DFT results

Ir₂La₂NiRu (C2/m, No. 12); N12; mixing enthalpy with respect to R3̄m La₂Ru₃Ni and R3̄m La₂Ir₃Ni 4.568 meV per atom